First-principles data

compound, space group, case, theory, remark, lowest charge state that is stable [e]
Ga7AlAs8, F-43m, "Ta on Ga's site, an ordered alloy, on the 4a site with 4 As neighbours at a mean 2.46 Å", DD-RSH-CAM, -, 0.00
In3AlAs4, P-43m, "Pd on Al's site, an ordered alloy", DD-RSH-CAM, a charge may not be stable, -2